Q: What does MACE-MPA-0 (machine-learned potential) give for FeNbBC in No. 129?
A: The lowest zone-centre optic mode frequency (negative when imaginary) is 91.45 1/cm.

Task: estimate the PBEsol+D3 result for TePCl in No. 156.
Answer: lowest zone-centre optic mode frequency (negative when imaginary) 121.6 1/cm

Task: estimate the PET-OMat-S (machine-learned potential) result for intermetallic Ti5Mo4Ni in No. 123.
Answer: lowest zone-centre optic mode frequency (negative when imaginary) 23.73 1/cm

Q: What does PET-OMAD-S (machine-learned potential) give for ordered Cd0.6Hg0.4Te in No. 44?
A: The lowest zone-centre optic mode frequency (negative when imaginary) is 10.96 1/cm.

Q: What does r²SCAN+D3(BJ) give for C6H9FO4 in No. 19 (at 4 GPa)?
A: The lowest zone-centre optic mode frequency (negative when imaginary) is 54.11 1/cm.

Q: What does r²SCAN+D3(BJ) give for C8H4N2Se2 in No. 14 (at 0.5 GPa)?
A: The lowest zone-centre optic mode frequency (negative when imaginary) is 34.99 1/cm.

Q: What does PET-MAD-S 1.6+D3(BJ) (machine-learned potential) give for CuBGe4N4 in No. 215?
A: The lowest zone-centre optic mode frequency (negative when imaginary) is -77.40 1/cm.

Q: What does PET-OMat-S (machine-learned potential) give for AuAl3In2Se8 in P-4?
A: The lowest zone-centre optic mode frequency (negative when imaginary) is 20.72 1/cm.

Task: estimate the PBEsol result for the calcium iridium iron phosphide CaIrFeP2 in No. 119.
Answer: lowest zone-centre optic mode frequency (negative when imaginary) 146.0 1/cm

Q: What does Stillinger-Weber (force field) give for HgZn4SSe4 in I-4m2?
A: The lowest zone-centre optic mode frequency (negative when imaginary) is 47.46 1/cm.

Task: estimate the PET-OMAD-S (machine-learned potential) result for ordered AlP0.375Sb0.625 in No. 156.
Answer: lowest zone-centre optic mode frequency (negative when imaginary) 28.46 1/cm

Q: What does LDA give for nickeline (NiAs) in P63/mmc (+1.5% biaxial strain in the (10-10) plane)?
A: The lowest zone-centre optic mode frequency (negative when imaginary) is 114.4 1/cm.

Q: What does SevenNet-0 (machine-learned potential) give for intermetallic LaMg5Ga2 in No. 71?
A: The lowest zone-centre optic mode frequency (negative when imaginary) is 62.82 1/cm.

Task: estimate the MACE-MPA-0 (machine-learned potential) result for Al2ScCNO in No. 166.
Answer: lowest zone-centre optic mode frequency (negative when imaginary) 106.1 1/cm

Task: estimate the SevenNet-0 (machine-learned potential) result for TiMgSi2O7 in No. 5.
Answer: lowest zone-centre optic mode frequency (negative when imaginary) -83.39 1/cm

Q: What does PET-OMat-S (machine-learned potential) give for Hg5ZnS2Te4 in No. 156?
A: The lowest zone-centre optic mode frequency (negative when imaginary) is 14.81 1/cm.

Q: What does PBEsol give for the magnesium carbide MgC2 in No. 139?
A: The lowest zone-centre optic mode frequency (negative when imaginary) is 170.1 1/cm, the mean high-frequency relative permittivity is 4.615, the orientationally averaged refractive index in the long-wavelength limit is 2.148 and the linear birefringence (e-ray index minus o-ray index) is 0.377.

Q: What does r²SCAN+rVV10 give for C14H24N2NiO15P4 in C2/c (at 1 GPa)?
A: The lowest zone-centre optic mode frequency (negative when imaginary) is 49.28 1/cm.

Task: estimate the HSE06 result for CaIn2Se4 in P-42m.
Answer: lowest zone-centre optic mode frequency (negative when imaginary) 54.81 1/cm

Q: What does MACE-MPA-0 (machine-learned potential) give for ordered AlP0.2As0.8 in No. 44?
A: The lowest zone-centre optic mode frequency (negative when imaginary) is 78.01 1/cm.

Q: What does MACE-MPA-0 (machine-learned potential) give for intermetallic Mn2SnAl in No. 123?
A: The lowest zone-centre optic mode frequency (negative when imaginary) is 121.5 1/cm.

Q: What does revPBE0 give for the lithium uranium oxide Li2UO4 in No. 65 (remark: doubtful: it relaxed to a cell whose proportions differ from the given one's by over 8%)?
A: The lowest zone-centre optic mode frequency (negative when imaginary) is -145.5 1/cm.

Task: estimate the HISS+SOC result for ordered CdHf0.5Zr0.5N2 in No. 10.
Answer: lowest zone-centre optic mode frequency (negative when imaginary) 72.26 1/cm

Task: estimate the r2SCAN result for a sheet of SnSe (+3% biaxial strain in its plane) (remark: doubtful: it relaxed to a cell whose proportions differ from the given one's by over 8%).
Answer: lowest zone-centre optic mode frequency (negative when imaginary) 57.54 1/cm